Relaxed structures from a DFT study of interstitial N near the interface of SiO2 on Si3N4

They can include metastable forms and reference structures, such as a clean host or a free molecule. Learned potentials proposed many of the starting structures, and made any amorphous part.

A periodic cell (H11N82O75Si97, charge +1), relaxed in r2SCAN:
265
Lattice="11.3 0 0 0 11.3 0 0.0291 0.0511 25.4063" pbc="T T T"
O 8.405 9.101 0.002
O 8.579 6.376 0.063
O 6.183 10.136 0.073
Si 6.874 8.668 0.194
N 10.644 8.021 0.274
Si 3.213 9.713 0.303
O 10.618 10.715 0.264
N 1.649 6.429 0.368
Si 9.687 2.268 0.688
O 5.05 5.909 0.775
N 4.164 8.33 0.824
N 1.674 9.236 0.882
O 11.147 2.946 0.989
Si 6.178 4.768 1.047
Si 1.212 1.999 1.059
Si 9.666 6.932 1.102
N 3.761 11.139 1.095
N 8.357 3.109 1.288
Si 3.539 3.817 1.304
Si 5.501 10.925 1.27
N 6.313 1.022 1.618
O 2.602 2.547 1.681
N 5.141 3.493 1.7
N 10.336 5.445 1.656
N 9.309 0.876 1.812
N 6.629 7.983 1.786
Si 10.671 11.149 1.868
Si 1.683 6.172 2.016
Si 7.819 1.604 2.067
N 0.756 0.855 2.22
N 0.111 5.256 2.246
N 2.806 4.946 2.356
N 7.179 5.287 2.381
Si 5.035 8.418 2.361
Si 1.316 9.19 2.576
Si 5.569 2.15 2.726
Si 8.128 3.909 2.798
N 9.132 7.231 2.801
N 10.993 9.766 2.813
N 5.218 10.051 2.789
Si 7.367 6.936 2.92
Si 3.769 11.009 2.889
H 10.258 9.082 2.952
N 1.47 7.527 3.095
N 7.125 2.563 3.398
H 3.724 6.789 3.451
N 2.415 10.135 3.521
N 4.346 1.257 3.626
N 4.425 7.473 3.686
N 9.55 3.732 3.818
Si 11.083 4.395 3.754
Si 0.805 1.573 3.865
N 1.02 3.291 3.884
Si 2.492 4.179 3.867
H 9.825 1.838 4.104
N 10.533 1.194 4.431
Si 9.67 6.723 4.428
N 11.176 5.966 4.595
N 6.843 7.385 4.558
N 2.434 5.606 4.744
Si 1.387 6.879 4.755
N 2.046 1.05 4.942
N 3.537 3.486 5.02
N 8.455 5.547 4.987
Si 3.596 1.814 5.13
Si 1.951 10.634 5.13
H 7.47 2.398 5.198
Si 5.27 7.193 5.164
Si 8.996 4.022 5.495
N 0.371 10.337 5.672
Si 10.322 0.238 5.771
N 9.319 7.74 5.789
Si 7.822 6.822 5.874
N 8.085 2.678 5.973
Si 3.353 4.952 5.987
N 4.906 5.644 6.014
N 1.887 7.648 6.23
N 3.121 10.074 6.264
N 8.951 10.628 6.261
H 5.594 10.621 6.422
H 10.506 5.327 6.606
N 5.108 8.231 6.573
N 4.228 1.477 6.702
N 10.032 4.448 6.757
Si 3.4 8.467 6.83
Si 9.339 9.034 6.876
Si 4.329 11.074 6.989
N 10.77 0.802 7.294
N 2.323 5.129 7.386
Si 5.838 5.226 7.425
N 7.066 6.498 7.359
Si 0.397 10.592 7.384
Si 7.489 2.436 7.565
N 6.087 3.497 7.648
N 7.751 9.098 7.735
Si 1.859 6.745 7.772
Si 8.026 10.843 7.757
N 6.837 0.816 7.924
Si 6.386 8.077 7.863
N 10.794 9.232 7.939
N 1.666 0.179 8.143
Si 4.697 2.509 8.102
N 0.581 3.141 8.217
Si 10.246 3.78 8.288
N 3.201 7.639 8.346
Si 0.555 1.467 8.391
N 8.958 2.659 8.503
Si 1.968 4.017 8.634
N 4.251 10.795 8.713
N 4.958 5.505 8.847
N 3.275 3.036 8.882
N 0.596 6.899 8.948
Si 5.698 0.331 9.25
N 8.929 11.113 9.192
Si 0.255 8.562 9.309
Si 2.621 10.931 9.443
Si 4.345 6.97 9.457
N 5.671 8.095 9.469
Si 9.439 1.418 9.594
N 10.233 4.81 9.649
H 5.326 4.937 9.604
N 5.127 1.823 9.715
N 1.708 9.511 9.864
N 11.126 1.254 9.959
H 9.41 4.749 10.233
N 1.725 4.782 10.17
Si 0.265 5.698 10.236
N 6.514 10.601 10.289
Si 3.594 2.26 10.431
N 2.442 0.956 10.675
Si 8.095 11.133 10.683
Si 5.9 9.104 10.849
N 10.914 8.651 10.894
N 8.464 1.54 10.977
N 3.887 6.463 11.038
H 8.809 7.011 11.066
Si 0.673 0.841 11.374
Si 2.948 4.99 11.358
Si 1.185 9.187 11.47
N 3.697 3.45 11.713
Si 9.986 7.513 11.789
N 11.186 6.225 11.86
O 7.067 8.718 11.943
N 4.486 9.162 11.896
N 8.737 10.728 12.244
Si 3.782 7.625 12.315
N 0.958 10.655 12.274
N 2.054 7.989 12.394
Si 9.107 1.147 12.496
N 10.808 1.586 12.586
O 2.253 5.39 12.783
O 5.625 4.741 12.935
Si 1.176 6.591 12.948
Si 7.452 9.93 13.01
N 6.108 11.063 13.015
Si 4.553 3.533 13.262
N 9.636 8.145 13.341
Si 4.626 10.249 13.298
H 10.213 8.957 13.54
O 3.279 11.139 13.494
O 5.434 2.241 13.595
O 8.067 1.624 13.671
N 4.667 7.054 13.754
Si 1.723 10.748 13.795
Si 6.022 5.963 13.923
O 7.474 6.748 13.909
Si 6.53 1.14 13.952
Si 0.136 1.893 14.127
O 1.211 3.09 14.174
O 0.866 6.868 14.524
Si 8.424 7.945 14.536
O 0.935 0.567 14.619
O 3.621 3.748 14.616
O 1.559 9.419 14.666
N 7.576 9.444 14.657
N 4.852 9.561 14.886
O 10.268 2.198 15.181
Si 4.53 7.933 15.241
O 6.193 5.167 15.338
Si 2.257 3.311 15.41
O 6.406 0.533 15.466
Si 1.553 8.02 15.459
Si 6.289 10.195 15.636
O 3.07 7.631 15.852
O 9.118 7.797 15.984
O 2.422 1.895 16.239
O 5.673 7.441 16.309
O 1.538 4.391 16.44
Si 6.341 6.002 16.713
Si 10.231 2.029 16.782
O 10.512 5.821 16.81
O 0.805 8.258 16.861
O 8.726 1.623 17.139
Si 9.309 6.806 17.241
O 6.147 9.989 17.25
O 0.063 0.987 17.252
O 7.835 6.107 17.338
Si 1.67 0.928 17.358
Si 0.22 4.695 17.383
O 10.589 3.396 17.529
O 1.951 10.606 17.459
O 5.44 5.218 17.76
Si 1.169 9.3 18.061
O 4.637 2.868 18.354
Si 7.945 1.87 18.521
O 7.231 3.324 18.573
Si 5.819 10.833 18.602
O 4.363 0.228 18.722
O 6.829 0.759 18.693
O 2.227 1.609 18.726
Si 5.757 3.98 18.731
O 9.671 7.522 18.668
O 11.031 9.762 18.659
O 0.586 5.139 18.883
Si 3.797 1.701 19.105
O 2.003 8.461 19.195
Si 9.958 8.892 19.506
O 9.022 1.621 19.694
O 8.532 9.605 19.746
O 6.008 9.925 19.939
O 3.692 6.548 20.099
O 5.681 4.683 20.185
Si 2.413 7.499 20.444
Si 0.69 5.007 20.485
O 3.9 2.165 20.652
O 1.78 3.835 20.726
Si 7.358 9.907 20.834
O 1.225 6.484 20.94
Si 4.715 5.673 21.021
O 10.619 8.838 21.006
Si 8.971 1.078 21.213
O 10.611 4.58 21.285
O 7.703 0.073 21.485
O 10.293 0.188 21.509
Si 3.09 3.281 21.489
O 2.847 8.455 21.699
O 5.538 6.735 21.896
O 3.914 4.606 21.954
O 7.233 8.773 21.993
O 8.927 2.468 22.062
Si 10.847 10.074 22.056
O 1.122 10.306 22.378
Si 10.017 3.608 22.472
O 2.635 2.481 22.797
Si 6.683 7.449 22.761
Si 2.175 9.214 22.945
O 11.242 2.714 23.022
O 7.854 6.339 22.968
O 10.048 9.645 23.403
Si 1.383 2.941 23.67
O 9.349 4.437 23.723
O 1.418 4.625 23.758
O 1.261 8.149 23.777
O 3.627 6.574 24.063
O 3.211 9.812 24.061
Si 8.168 5.413 24.26
N 6.13 7.784 24.362
Si 2.497 5.509 24.588
H 9.611 1.865 24.714
O 1.516 1.881 24.898
O 6.892 4.661 24.952
Si 9.945 9.482 24.987
Si 4.727 7.161 25.135
O 3.344 4.258 25.184
Si 1.025 8.006 25.36

A periodic cell (H11N82O75Si97, charge -3), relaxed in r2SCAN:
265
Lattice="11.3 0 0 0 11.3 0 0.0291 0.0511 25.4063" pbc="T T T"
Si 0.963 7.968 0.002
O 6.247 10.129 0.178
Si 6.794 8.603 0.291
Si 3.14 9.748 0.338
N 1.727 6.524 0.421
O 10.191 10.67 0.401
N 10.637 7.911 0.472
O 8.87 5.976 0.573
O 4.879 5.958 0.816
N 4.117 8.392 0.859
N 1.581 9.325 0.866
Si 0.776 2.13 0.994
N 3.709 11.154 1.099
O 11.025 3.343 1.25
N 8.172 2.839 1.325
Si 3.241 3.741 1.294
Si 5.874 4.818 1.29
Si 5.438 10.92 1.3
O 2.342 2.409 1.409
N 6.134 1.071 1.597
Si 9.941 6.736 1.553
N 4.87 3.503 1.779
N 6.557 7.929 1.874
Si 10.309 11.104 2.006
Si 1.471 6.183 2.052
N 0.327 0.971 2.178
Si 7.704 1.381 2.201
N 11.131 5.682 2.17
N 2.53 4.872 2.343
Si 4.983 8.438 2.422
N 8.801 0.248 2.528
N 6.998 5.222 2.5
Si 1.242 9.225 2.578
Si 5.409 2.146 2.733
Si 10.844 4.077 2.691
Si 7.896 3.768 2.78
N 5.145 10.081 2.823
N 10.946 9.754 2.87
Si 3.688 11.043 2.89
Si 7.345 6.886 3.006
N 9.064 7.167 2.993
N 1.542 7.601 3.106
H 10.255 9.104 3.219
N 6.927 2.503 3.466
N 2.317 10.229 3.506
N 4.182 1.284 3.637
N 9.408 3.783 3.566
H 3.401 7.234 3.575
N 0.756 3.375 3.714
N 4.354 7.523 3.74
Si 0.576 1.663 3.836
H 9.609 1.139 3.857
Si 2.184 4.268 3.908
N 10.37 1.296 4.544
Si 9.688 6.77 4.618
N 6.748 7.243 4.606
N 2.362 5.712 4.743
Si 1.346 7.037 4.805
N 1.855 1.135 4.927
N 3.27 3.529 5.027
N 11.183 6.404 5.029
Si 3.412 1.875 5.114
N 8.524 5.51 5.141
Si 1.862 10.71 5.119
H 7.405 2.475 5.183
Si 5.184 7.182 5.198
Si 9.134 3.947 5.323
N 0.319 10.34 5.719
Si 10.269 0.271 5.828
N 8.076 2.727 5.927
Si 7.752 6.746 5.924
N 9.066 7.833 5.871
Si 3.242 5.002 5.959
N 4.811 5.651 6.063
H 10.919 4.962 6.207
N 3.111 10.171 6.218
N 2.005 7.753 6.27
N 8.906 10.667 6.334
H 5.589 10.708 6.393
N 10.328 4.166 6.497
N 5.107 8.282 6.595
N 4.159 1.552 6.667
Si 3.42 8.57 6.864
Si 4.313 11.157 6.937
Si 9.236 9.06 6.95
N 10.753 0.823 7.346
N 2.275 5.194 7.408
N 6.986 6.511 7.425
Si 0.354 10.599 7.411
Si 7.501 2.501 7.51
Si 5.765 5.251 7.456
N 6.072 3.533 7.644
Si 1.881 6.829 7.768
Si 7.986 10.902 7.792
N 6.811 0.881 7.925
Si 6.354 8.114 7.886
N 7.689 9.175 7.862
N 10.736 9.267 8.001
Si 4.686 2.544 8.073
Si 10.312 3.78 8.127
N 1.645 0.174 8.161
N 0.63 3.123 8.278
Si 0.555 1.466 8.429
N 3.22 7.707 8.398
N 8.963 2.726 8.479
Si 1.974 4.06 8.636
N 4.245 10.838 8.676
N 3.284 3.084 8.878
N 4.905 5.511 8.895
N 0.641 6.975 8.981
Si 5.682 0.369 9.233
N 8.889 11.203 9.22
Si 0.255 8.609 9.332
Si 2.626 10.956 9.439
N 10.267 4.868 9.477
Si 4.329 6.995 9.488
N 5.656 8.115 9.51
Si 9.424 1.501 9.609
H 5.279 4.942 9.646
N 5.113 1.855 9.704
H 9.353 4.965 9.896
N 1.717 9.549 9.891
N 11.112 1.27 10.001
N 1.716 4.807 10.182
Si 0.265 5.733 10.186
N 6.474 10.657 10.322
Si 3.589 2.293 10.408
N 2.446 0.983 10.674
Si 8.059 11.204 10.697
N 10.93 8.694 10.927
Si 5.893 9.133 10.863
N 8.458 1.605 11.018
H 8.823 7.059 11.026
N 3.89 6.465 11.075
Si 0.678 0.847 11.401
Si 2.935 5.005 11.367
Si 1.213 9.201 11.489
N 3.719 3.477 11.69
N 11.173 6.235 11.833
Si 9.995 7.537 11.775
O 7.071 8.726 11.943
N 4.49 9.161 11.935
N 8.722 10.75 12.237
Si 3.794 7.616 12.345
N 1.013 10.664 12.306
N 2.062 7.981 12.398
Si 9.113 1.154 12.517
N 10.801 1.541 12.631
O 2.228 5.385 12.796
O 5.695 4.723 12.915
Si 1.16 6.595 12.946
Si 7.478 9.911 13.022
N 6.126 11.033 13.058
Si 4.602 3.521 13.213
N 9.625 8.159 13.324
Si 4.64 10.229 13.337
O 5.489 2.221 13.525
H 10.213 8.961 13.532
O 3.313 11.146 13.556
O 8.095 1.601 13.725
N 4.704 7.023 13.767
Si 1.755 10.725 13.84
Si 6.056 5.93 13.933
O 7.5 6.728 13.918
Si 6.552 1.121 13.967
O 1.349 2.897 14.008
Si 0.163 1.828 14.163
O 0.846 6.908 14.514
O 3.688 3.712 14.551
Si 8.456 7.918 14.555
O 0.896 0.469 14.684
O 1.657 9.377 14.686
N 7.607 9.424 14.675
N 4.879 9.512 14.907
O 10.36 2.207 15.261
Si 2.275 3.316 15.306
O 6.225 5.12 15.341
Si 4.575 7.876 15.269
O 6.412 0.522 15.484
Si 1.599 7.981 15.491
Si 6.305 10.176 15.644
O 3.114 7.555 15.851
O 9.188 7.728 15.967
O 1.513 4.477 16.071
O 2.427 1.921 16.221
O 5.725 7.37 16.33
Si 6.421 5.93 16.735
O 10.653 5.775 16.762
Si 10.451 2.066 16.884
O 0.916 8.262 16.918
Si 9.437 6.71 17.224
O 6.131 9.959 17.241
O 0.128 0.835 17.268
Si 1.741 0.913 17.34
O 7.939 6.028 17.288
O 8.958 1.782 17.377
O 2.089 10.597 17.419
O 11.171 3.302 17.525
Si 0.505 4.815 17.493
O 5.565 5.145 17.817
Si 1.372 9.294 18.106
O 1.926 5.33 18.282
O 4.677 2.803 18.456
O 7.013 0.622 18.65
O 9.76 7.518 18.595
Si 5.909 10.775 18.636
O 2.298 1.535 18.73
Si 8.057 1.836 18.705
O 7.255 3.23 18.676
Si 5.806 3.909 18.816
O 4.492 0.21 18.904
O 11.269 9.64 18.856
O 2.427 8.582 19.139
Si 3.825 1.661 19.222
O 11.067 5.08 19.152
Si 10.089 8.761 19.571
Si 1.217 5.245 19.764
O 8.64 9.462 19.787
O 6.087 9.715 19.856
O 8.956 1.55 20.002
O 5.668 4.541 20.275
O 4.082 6.697 20.297
Si 2.741 7.617 20.422
O 1.822 3.95 20.538
O 1.515 6.59 20.652
O 3.789 2.129 20.774
Si 7.392 9.648 20.813
O 10.637 8.621 21.112
Si 4.839 5.557 21.191
Si 8.859 0.806 21.435
O 8.776 4.41 21.44
Si 2.933 3.312 21.5
O 7.592 11.08 21.543
O 10.196 11.21 21.586
O 2.964 8.531 21.754
O 7.228 8.503 21.947
O 3.843 4.569 22.013
O 5.82 6.291 22.218
Si 10.832 9.861 22.169
O 1.1 10.23 22.387
Si 9.33 3.465 22.506
O 8.723 1.9 22.581
O 10.953 3.149 22.573
O 2.241 2.614 22.766
Si 6.792 7.314 22.959
Si 2.182 9.195 22.99
Si 0.923 3.175 23.52
O 8.126 6.535 23.477
O 10.129 9.438 23.559
O 1.223 4.801 23.791
O 1.256 8.13 23.811
O 3.562 6.588 24.034
O 3.193 9.835 24.094
N 8.92 3.942 24.161
N 6.032 7.764 24.435
H 7.024 2.029 24.515
Si 8.328 5.436 24.607
Si 2.397 5.558 24.612
O 0.767 2.135 24.779
Si 7.815 3.09 25.124
Si 9.848 9.303 25.141
O 3.231 4.287 25.176
Si 4.59 7.201 25.156
O 6.84 4.611 25.252
O 8.344 8.812 25.302

A periodic cell (H11N82O75Si97, charge -1), relaxed in r2SCAN:
265
Lattice="11.3 0 0 0 11.3 0 0.0291 0.0511 25.4063" pbc="T T T"
O 6.375 10.116 0.101
Si 9.642 3.861 0.246
Si 6.877 8.573 0.208
Si 3.244 9.748 0.275
N 1.813 6.463 0.365
O 10.317 10.611 0.355
O 11.171 3.339 0.542
N 10.715 7.835 0.462
O 9.359 5.446 0.637
O 4.973 5.952 0.823
N 4.21 8.391 0.811
N 1.687 9.285 0.827
Si 0.967 2.168 0.997
N 3.836 11.169 1.016
Si 6.068 4.811 1.139
Si 5.597 10.969 1.208
N 8.571 3.014 1.274
Si 3.444 3.789 1.349
N 6.323 1.133 1.447
Si 10.119 6.577 1.521
O 2.414 2.576 1.671
N 5.057 3.522 1.751
N 6.657 7.948 1.817
Si 10.418 11.15 1.936
Si 7.927 1.514 1.981
Si 1.655 6.179 2.02
N 0.362 1.119 2.169
N 0.065 5.588 2.166
N 8.912 0.302 2.402
N 2.803 4.982 2.368
N 7.151 5.257 2.41
Si 5.091 8.479 2.364
Si 1.348 9.25 2.539
Si 5.618 2.165 2.65
Si 8.121 3.856 2.738
N 5.282 10.127 2.739
N 11.067 9.819 2.834
Si 3.824 11.081 2.817
Si 7.42 6.899 2.945
N 9.175 7.095 2.938
N 1.587 7.614 3.107
H 10.355 9.149 3.097
N 7.161 2.545 3.309
N 2.427 10.278 3.437
H 3.47 7.325 3.532
N 4.359 1.311 3.586
Si 11.04 4.689 3.564
N 9.536 3.939 3.728
N 4.429 7.592 3.697
H 9.688 1.23 3.797
Si 0.63 1.782 3.823
N 0.912 3.493 3.816
Si 2.425 4.286 3.87
N 10.418 1.392 4.518
Si 9.658 6.736 4.59
N 6.828 7.35 4.575
N 11.184 6.08 4.744
N 1.954 1.194 4.845
N 2.433 5.714 4.755
Si 1.367 6.976 4.752
N 3.469 3.56 5.012
Si 1.907 10.77 5.039
Si 3.542 1.892 5.054
H 7.43 2.43 5.159
N 8.47 5.557 5.19
Si 5.245 7.244 5.154
Si 9.044 3.989 5.424
N 0.357 10.417 5.658
Si 10.296 0.332 5.779
N 8.038 2.715 5.94
Si 7.776 6.846 5.941
N 9.234 7.813 5.87
Si 3.323 5.016 5.973
N 4.873 5.707 6.045
N 1.877 7.742 6.24
N 3.089 10.175 6.194
H 10.877 4.954 6.342
N 8.934 10.702 6.29
H 5.575 10.707 6.391
N 10.22 4.228 6.612
N 5.081 8.31 6.568
N 4.177 1.555 6.662
Si 3.37 8.565 6.803
Si 9.29 9.107 6.912
Si 4.298 11.155 6.933
N 10.765 0.857 7.312
N 2.29 5.192 7.39
Si 5.797 5.292 7.446
N 7.005 6.577 7.429
Si 0.389 10.643 7.356
Si 7.467 2.502 7.529
N 6.064 3.561 7.66
Si 1.847 6.819 7.752
N 7.698 9.191 7.776
Si 7.991 10.921 7.751
N 6.801 0.884 7.92
Si 6.334 8.161 7.866
N 10.774 9.306 7.955
Si 4.675 2.56 8.072
N 1.652 0.209 8.151
Si 10.267 3.785 8.216
N 0.603 3.155 8.291
N 3.184 7.717 8.34
Si 0.549 1.491 8.415
N 8.93 2.72 8.498
Si 1.965 4.074 8.633
N 4.232 10.847 8.673
N 3.273 3.099 8.886
N 4.907 5.552 8.869
N 0.6 6.973 8.956
Si 5.669 0.38 9.227
N 8.881 11.19 9.202
Si 0.248 8.626 9.302
Si 2.618 10.968 9.431
Si 4.305 7.028 9.453
N 5.624 8.16 9.485
Si 9.409 1.487 9.597
N 10.232 4.861 9.559
H 5.272 4.985 9.625
N 5.101 1.866 9.706
N 1.709 9.556 9.881
N 11.096 1.276 9.981
H 9.338 4.937 10.023
N 1.705 4.833 10.173
Si 0.247 5.747 10.193
N 6.464 10.67 10.316
Si 3.574 2.3 10.415
N 2.429 0.99 10.677
Si 8.052 11.201 10.685
N 10.905 8.705 10.896
Si 5.867 9.157 10.853
N 8.442 1.602 10.999
N 3.859 6.5 11.046
H 8.794 7.072 11.036
Si 0.66 0.867 11.377
Si 2.922 5.024 11.356
Si 1.178 9.222 11.472
N 3.66 3.473 11.723
N 11.158 6.259 11.833
Si 9.975 7.557 11.763
O 7.039 8.756 11.943
N 4.463 9.187 11.927
N 8.702 10.771 12.245
Si 3.758 7.647 12.322
N 0.953 10.684 12.291
N 2.03 8.017 12.414
Si 9.081 1.184 12.507
N 10.786 1.601 12.61
O 2.223 5.412 12.788
O 5.594 4.741 12.919
Si 1.142 6.612 12.933
Si 7.438 9.951 13.015
N 6.084 11.071 13.059
Si 4.518 3.538 13.266
N 9.622 8.172 13.325
Si 4.607 10.248 13.333
H 10.184 8.995 13.521
O 5.407 2.252 13.627
O 3.261 11.132 13.559
O 8.039 1.64 13.7
N 4.653 7.051 13.756
Si 1.696 10.745 13.817
Si 6.015 5.968 13.889
O 7.46 6.764 13.861
Si 6.505 1.149 13.985
Si 0.112 1.883 14.148
O 1.192 3.074 14.22
O 0.824 6.867 14.517
Si 8.418 7.939 14.518
O 0.904 0.557 14.646
O 3.595 3.74 14.641
O 1.509 9.419 14.694
N 7.578 9.443 14.665
N 4.849 9.536 14.915
O 10.248 2.171 15.211
O 6.234 5.151 15.283
Si 4.514 7.906 15.253
O 6.387 0.524 15.499
Si 2.247 3.268 15.45
Si 1.518 8.005 15.461
Si 6.287 10.18 15.649
O 3.041 7.617 15.838
O 9.109 7.717 15.96
O 2.429 1.836 16.255
O 5.627 7.367 16.334
O 1.516 4.309 16.516
Si 6.332 5.931 16.691
Si 10.218 1.951 16.805
O 10.501 5.738 16.833
O 0.789 8.207 16.879
O 8.724 1.49 17.142
Si 9.299 6.739 17.234
O 0.072 0.929 17.265
O 7.816 6.057 17.339
O 6.158 9.926 17.257
Si 1.679 0.856 17.375
Si 0.185 4.609 17.449
O 1.946 10.531 17.49
O 10.536 3.317 17.57
O 5.454 5.044 17.669
Si 1.181 9.213 18.105
O 4.674 2.723 18.349
Si 7.96 1.732 18.539
O 7.265 3.197 18.589
Si 5.822 10.717 18.641
O 6.816 0.656 18.733
O 2.248 1.525 18.741
Si 5.781 3.858 18.703
O 9.675 7.443 18.655
O 11.056 9.667 18.737
O 4.362 0.102 18.778
O 0.52 5.023 18.961
Si 3.816 1.593 19.135
O 2.024 8.343 19.205
Si 9.973 8.774 19.554
O 9.062 1.419 19.672
O 8.546 9.493 19.759
O 6.024 9.774 19.949
O 5.687 4.613 20.112
O 3.744 6.47 20.108
Si 2.449 7.388 20.471
Si 0.688 4.885 20.569
O 3.925 2.078 20.669
O 1.798 3.719 20.757
Si 7.372 9.754 20.86
Si 4.778 5.586 21.025
O 1.265 6.365 20.964
O 10.598 8.639 21.056
Si 9.013 0.866 21.193
O 10.623 4.448 21.391
Si 3.127 3.198 21.526
O 7.688 11.242 21.478
O 10.279 11.237 21.524
O 2.887 8.349 21.708
O 3.949 4.53 21.932
O 5.64 6.621 21.884
O 9.016 2.249 22.026
O 7.303 8.628 22.016
Si 10.869 9.859 22.133
O 1.15 10.172 22.313
H 7.155 3.005 22.435
Si 10.082 3.381 22.557
O 6.881 3.911 22.6
Si 6.736 7.327 22.84
O 2.733 2.412 22.857
Si 2.21 9.124 22.95
O 0.072 2.523 22.959
O 7.895 6.229 23.144
O 10.187 9.434 23.523
Si 1.451 2.861 23.706
O 1.464 4.559 23.73
Si 7.713 4.714 23.737
O 1.277 8.088 23.788
N 9.282 3.997 23.953
O 3.663 6.512 24.009
O 3.248 9.776 24.019
N 6.079 7.745 24.364
Si 2.526 5.47 24.591
O 1.485 1.798 24.926
O 6.845 4.668 25.107
Si 4.677 7.163 25.141
Si 9.931 9.239 25.117
O 3.345 4.212 25.203
O 8.439 8.691 25.226
Si 1.072 7.974 25.389
